MnPO4 (space group Cmcm) was studied in r2SCAN meta-GGA, where its density of states N(E) averaged over approximately E_F ± 0.4 eV equals 0.075 states/eV per atom, its spin polarisation near the Fermi level equals 100 % and its highest spin moment of any atom equals 3.754 μ_B.

Within DFT (PBEsol), ordered Ta₀.₅Nb₀.₅WAs₄ (space group Cm, no. 8) (-3% biaxial strain parallel to (100)) is found to have a density of states N(E) averaged over approximately E_F ± 0.4 eV of 0.310 states/eV per atom, an elastic strain energy of 32.06 meV/atom and a direction-averaged in-plane stress σ_ip (positive for tension) of -10.29 GPa.

Within SCAN, TiNbAlC (space group P-6m2, no. 187) (P-6m2 ordering, 33% unlike pairs) is found to have a density of states N(E) averaged over approximately E_F ± 0.4 eV of 0.318 states/eV per atom.

Within r2SCAN meta-GGA, NbTi₂VS₈ (space group P2/m, no. 10) is found to have a density of states N(E) averaged over approximately E_F ± 0.4 eV of 0.309 states/eV per atom, a spin polarisation near the Fermi level of 60.38 % and a highest spin moment of any atom of 1.623 μ_B.

Within PBE+SOC, Hf₃CN₂ (space group P2/m, no. 10) (+3% biaxial strain parallel to (100)) is found to have a density of states N(E) averaged over approximately E_F ± 0.4 eV of 0.267 states/eV per atom.

Within AM05, Ta₂NbAsO₁₀ (space group Pm, no. 6) is found to have a density of states N(E) averaged over approximately E_F ± 0.4 eV of 0.065 states/eV per atom.

Within DFT (PBEsol), PdIr₃GeSi (space group Pmma, no. 51) is found to have a density of states N(E) averaged over approximately E_F ± 0.4 eV of 0.567 states/eV per atom.

ScB5P6 (space group Amm2) (on the lattice of AlB5P6) was studied in PBE+D3(BJ), where its density of states N(E) averaged over approximately E_F ± 0.4 eV equals 0.173 states/eV per atom.

La7Ni3 (space group P63mc) was studied in DFT (PBE), where its density of states N(E) averaged over approximately E_F ± 0.4 eV equals 1.168 states/eV per atom.

Within DFT (PBEsol), RuFe₂Pt (space group P4/mmm, no. 123) (+1% biaxial strain parallel to (001)) is found to have a density of states N(E) averaged over approximately E_F ± 0.4 eV of 0.993 states/eV per atom, a highest spin moment of any atom of 2.558 μ_B, an elastic strain energy of 1.390 meV/atom and a direction-averaged in-plane stress σ_ip (positive for tension) of 1.984 GPa.

CoPt₄Pd₃Si₈ (space group Pm, no. 6) (ε = +3.6% along [100], all other strain components zero) was studied in DFT-LDA, where its density of states N(E) averaged over approximately E_F ± 0.4 eV equals 0.271 states/eV per atom.

Within DFT (PBEsol), Sn₅Ge₅Si₂ (space group Cm, no. 8) (strained +5.4% in shear between [100] and [010]) is found to have a density of states N(E) averaged over approximately E_F ± 0.4 eV of 0.123 states/eV per atom, an elastic strain energy of 9.280 meV/atom and a shear stress of 2.058 GPa.